First-principles data

La2CrRu3P4 [#115] | PBEsol+DMFT | maximum long-time d-shell magnetic moment in the paramagnetic phase: 2.455 μB | largest instantaneous d-shell moment m_inst: 3.008 μB
Mn2Ti2CSi2 [#139], fixed Mn2Zr2CSi2 cell | PBEsol+DMFT | maximum long-time d-shell magnetic moment in the paramagnetic phase: 1.026 μB | largest instantaneous d-shell moment m_inst: 2.124 μB | quasiparticle mass enhancement: 2.165
tetragonal spinel ZnV2O4 | PBEsol+DMFT | maximum long-time d-shell magnetic moment in the paramagnetic phase: 1.877 μB | largest instantaneous d-shell moment m_inst: 2.128 μB
TiCu7 [#187] | PBEsol+DMFT | maximum long-time d-shell magnetic moment in the paramagnetic phase: 0.494 μB | largest instantaneous d-shell moment m_inst: 1.721 μB | quasiparticle mass enhancement: 1.282
Li2MgNi3H9 [#164], (0001) biaxial strain, ε = +3% | PBEsol+DMFT | maximum long-time d-shell magnetic moment in the paramagnetic phase: 0.045 μB | largest instantaneous d-shell moment m_inst: 0.940 μB | quasiparticle mass enhancement: 1.177
V2Cr3Fe [#166] | PBEsol+DMFT | maximum long-time d-shell magnetic moment in the paramagnetic phase: 0.445 μB | largest instantaneous d-shell moment m_inst: 1.937 μB | quasiparticle mass enhancement: 1.382
Co2Pd3Pt3 [#69] | PBEsol+DMFT (remark: not the ground state) | maximum long-time d-shell magnetic moment in the paramagnetic phase: 1.829 μB | largest instantaneous d-shell moment m_inst: 1.996 μB
HfFe2Pd9 [#123], (110) biaxial strain, ε∥ = +2%, ε⊥ = 0 | PBEsol+DMFT | maximum long-time d-shell magnetic moment in the paramagnetic phase: 3.053 μB | largest instantaneous d-shell moment m_inst: 3.151 μB
Pt3AgRh4 [P2/m] | PBEsol+DMFT | maximum long-time d-shell magnetic moment in the paramagnetic phase: 0.230 μB | largest instantaneous d-shell moment m_inst: 1.302 μB | quasiparticle mass enhancement: 1.175
CoMn2TaO6 [#1] | PBEsol+DMFT | maximum long-time d-shell magnetic moment in the paramagnetic phase: 4.742 μB | largest instantaneous d-shell moment m_inst: 4.769 μB
ZrNiRh2 [#47] | PBEsol+DMFT | maximum long-time d-shell magnetic moment in the paramagnetic phase: 0.213 μB | largest instantaneous d-shell moment m_inst: 1.217 μB | quasiparticle mass enhancement: 1.398
ZrNb3Si2 [#42] | PBEsol+DMFT | maximum long-time d-shell magnetic moment in the paramagnetic phase: 0.117 μB | largest instantaneous d-shell moment m_inst: 1.746 μB | quasiparticle mass enhancement: 1.085
FePd2Ni6 [#12] | PBEsol+DMFT | maximum long-time d-shell magnetic moment in the paramagnetic phase: 2.712 μB | largest instantaneous d-shell moment m_inst: 2.883 μB
Y3Ni3Cd2N2 [#166], fixed Y3Ni3Zn2N2 cell | PBEsol+DMFT | maximum long-time d-shell magnetic moment in the paramagnetic phase: 0.070 μB | largest instantaneous d-shell moment m_inst: 1.001 μB | quasiparticle mass enhancement: 1.212
RuFeZn4 [Pmmm] | PBEsol+DMFT | maximum long-time d-shell magnetic moment in the paramagnetic phase: 1.801 μB | largest instantaneous d-shell moment m_inst: 2.250 μB | quasiparticle mass enhancement: 3.445
tetragonal rutile VO2, [110]–[001] shear strain: +3.6% | PBEsol+DMFT | maximum long-time d-shell magnetic moment in the paramagnetic phase: 0.723 μB | largest instantaneous d-shell moment m_inst: 1.604 μB | quasiparticle mass enhancement: 2.057
TiCu2Al4 [#166] | PBEsol+DMFT | maximum long-time d-shell magnetic moment in the paramagnetic phase: 0.199 μB | largest instantaneous d-shell moment m_inst: 1.711 μB | quasiparticle mass enhancement: 1.143
SmMn2Ga2 [I4/mmm] | PBEsol+DMFT (remark: not the ground state) | maximum long-time d-shell magnetic moment in the paramagnetic phase: 2.947 μB | largest instantaneous d-shell moment m_inst: 3.273 μB
CoNb2O6 [C2/m] | PBEsol+DMFT | maximum long-time d-shell magnetic moment in the paramagnetic phase: 2.907 μB | largest instantaneous d-shell moment m_inst: 2.929 μB
Pd2AuIn [#123] | PBEsol+DMFT | maximum long-time d-shell magnetic moment in the paramagnetic phase: 0.014 μB | largest instantaneous d-shell moment m_inst: 0.666 μB | quasiparticle mass enhancement: 1.015
VAu [P21/m] | PBEsol+DMFT | maximum long-time d-shell magnetic moment in the paramagnetic phase: 0.307 μB | largest instantaneous d-shell moment m_inst: 1.945 μB | quasiparticle mass enhancement: 1.303
AgCuO2 [P21/c] | PBEsol+DMFT | maximum long-time d-shell magnetic moment in the paramagnetic phase: 0.092 μB | largest instantaneous d-shell moment m_inst: 0.802 μB | quasiparticle mass enhancement: 1.113
Ba2CoCuN2 [#47] | PBEsol+DMFT | maximum long-time d-shell magnetic moment in the paramagnetic phase: 1.678 μB | largest instantaneous d-shell moment m_inst: 1.970 μB
Zr4MoCN4 [#44] | PBEsol+DMFT | maximum long-time d-shell magnetic moment in the paramagnetic phase: 0.216 μB | largest instantaneous d-shell moment m_inst: 1.720 μB | quasiparticle mass enhancement: 1.101
Co3Ni [#187], (0001) biaxial strain, ε = +0.5% | PBEsol+DMFT | maximum long-time d-shell magnetic moment in the paramagnetic phase: 0.786 μB | largest instantaneous d-shell moment m_inst: 1.617 μB | quasiparticle mass enhancement: 2.143
Zr4WMn5 [#123], fixed Ti4WMn5 cell | PBEsol+DMFT | maximum long-time d-shell magnetic moment in the paramagnetic phase: 0.408 μB | largest instantaneous d-shell moment m_inst: 1.849 μB | quasiparticle mass enhancement: 1.334
TiTa5NiPt [#25] | PBEsol+DMFT | maximum long-time d-shell magnetic moment in the paramagnetic phase: 0.078 μB | largest instantaneous d-shell moment m_inst: 1.596 μB | quasiparticle mass enhancement: 1.101
Hf2TaCoSi4 [#25] | PBEsol+DMFT | maximum long-time d-shell magnetic moment in the paramagnetic phase: 0.077 μB | largest instantaneous d-shell moment m_inst: 1.331 μB | quasiparticle mass enhancement: 1.055
FeGaIn [#47] | PBEsol+DMFT | maximum long-time d-shell magnetic moment in the paramagnetic phase: 0.545 μB | largest instantaneous d-shell moment m_inst: 1.816 μB | quasiparticle mass enhancement: 1.665
Nb5Te2 [I4/mmm] | PBEsol+DMFT | maximum long-time d-shell magnetic moment in the paramagnetic phase: 0.124 μB | largest instantaneous d-shell moment m_inst: 1.751 μB | quasiparticle mass enhancement: 1.104
TiCo8 [#139], [001] axis strained uniaxially by -0.8% | PBEsol+DMFT | maximum long-time d-shell magnetic moment in the paramagnetic phase: 0.562 μB | largest instantaneous d-shell moment m_inst: 1.608 μB | quasiparticle mass enhancement: 1.876
ordered Hf0.75Ti0.25P [#156] | PBEsol+DMFT | maximum long-time d-shell magnetic moment in the paramagnetic phase: 0.060 μB | largest instantaneous d-shell moment m_inst: 1.604 μB | quasiparticle mass enhancement: 1.065